Computed values

TaRuNiAl in P4mm, No. 99 was studied in AM05, where its formation energy equals -0.44 eV/atom. W5Ti3 in R32, No. 155 was studied in AM05, where its formation energy equals 0.07 eV/atom.